DFT results

## bare TiN(100), inhibitor layer of 1,3-diisopropylimidazol-2-ylidene (bound by IiPr → C9H15N2* + ½ H2), 1.78 nm² cell, 0.6 molecules per nm²
r²SCAN+rVV10 results
remark: its electronic state is in doubt
mean C-Ti bond length to the surface: 2.28 Å
mean Bader (QTAIM) charge of a molecule's largest adsorbed fragment: -0.61 e
Δμ per cell vs. the uninhibited surface (positive for positive end outward): 0.31 e Å